Compound  System  Functional  Remark  Core-level Hf 4f7/2 binding energy (from the vacuum level of the adsorbate-free surface, calibrated to one measured line) [eV]
fluorinated monoclinic HfO2(001), with 7.6 bridging F per nm²  surface Hf atom (bonded to 4 O and 2 F, and to F of the adsorbate; 1.1 Å below the adsorbate-free surface's top heavy atom; one of 2 alike) beside reacted hexafluorobutadiene (split into C4F5 (on Hf and O) and F (on Hf)), coverage 0.95 per nm²  HSE06 ΔSCF on r²SCAN+rVV10 geometries  its lab check passed, but had no case like this; one of several forms of this termination; the surface is metastable, as it has a lower form; its calibration, in a metal, may not carry over; other products may be lower; less sure for a transition metal in a compound  22.76